Simulation summary

We ran PBEsol on the point defect Zr<sub>Ta</sub> in intermetallic TaNb<sub>2</sub>Ru<sub>5</sub> in Pbam (1 in 4) and found that its density of states within about 0.4 eV of the Fermi energy is 0.618 states/eV per atom. When Fe8RuSi15 in I4mm is calculated with LDA, the density of states within about 0.4 eV of the Fermi energy is 0.476 states/eV per atom. We ran r2SCAN on the point defect H<sub>i</sub> (q = 0) in intermetallic FeIr<sub>7</sub> in Fm-3m (32-atom cell) and found that its density of states within about 0.4 eV of the Fermi energy is 0.800 states/eV per atom, its near-E<sub>F</sub> spin polarization is -0.51 %, its M<sub>tot</sub> per cell is 0.127 μ_B and its largest single-site spin moment (m<sub>max</sub>) is 3.411 μ_B. When the point defect Al<sub>Ge</sub> in Bi<sub>2</sub>Ge<sub>2</sub>MgPt<sub>7</sub> in Fmmm (1 in 4) is calculated with r2SCAN, the density of states within about 0.4 eV of the Fermi energy is 0.504 states/eV per atom. We ran PBEsol on Au substituting for Cu in IrCuZn6 in Pmm2 (1 in 4) and found that its density of states within about 0.4 eV of the Fermi energy is 0.292 states/eV per atom. We ran PBEsol on Sr2Rh4ZnSn3 in P-4m2 and found that its density of states within about 0.4 eV of the Fermi energy is 0.467 states/eV per atom. We ran r2SCAN on the point defect Cu<sub>Ni</sub> in ILi<sub>2</sub>NiO<sub>6</sub> in R3 (1 in 4) and found that its density of states within about 0.4 eV of the Fermi energy is 0.191 states/eV per atom, its near-E<sub>F</sub> spin polarization is 55.53 %, its M<sub>tot</sub> per cell is 5 μ_B and its largest single-site spin moment (m<sub>max</sub>) is 0.998 μ_B. We ran HSE06 on the point defect Au<sub>Ni</sub> in intermetallic RuNi<sub>2</sub>Ga<sub>3</sub> in P4/mmm (1 in 8) and found that its density of states within about 0.4 eV of the Fermi energy is 0.269 states/eV per atom.